Calculated properties

amorphous InGaZnO4 (cooled at 270 K/ps), In atom (bonded to 4 O at 2.02 to 2.08 Å), defect-free, quenched sample 7 / LAK on r2SCAN geometries (remark: such values missed their lab check, which had only other elements; a learned potential made the glass) / quadrupole coupling constant C_Q of ¹¹⁵In 211 MHz